Calculated properties

| crystal | case | functional | remark | result |
|---|---|---|---|---|
| ZnO | Pt replacing Zn, q = -1, spin 1/2, with off-center relaxation of Pt, defects at 1×10²⁶ m⁻³, phonon-electron scattering omitted | PBEsol (partly with r2SCAN force constants) + T-matrix and Boltzmann transport | the same calculation in r2SCAN missed its lab check on dopants that give free carriers; the defect's scattering is probably a little low; leaves out scattering by the defect's spin or reorientation | κ_L (⊥ c, 300 K) 17.4 W/(m·K); c-axis lattice thermal conductivity κ_L at room temperature 22.5 W/(m·K) |
| Si(110) covered by 1 ML F (one per top Si atom) | etch step (*Si)(*SiF)SiF2 + Cl(g) → (*Si)SiClF2 + *SiF• (Cl• breaking the Si-Si chain bond; once the site has reacted with 1 F2), surface area of 1.25 nm² per cell | r2SCAN+rVV10 | not checked against measurements; without the halogen atom's spin-orbit coupling | reaction energy ΔE_r from the isolated reactants to the product -1.88 eV |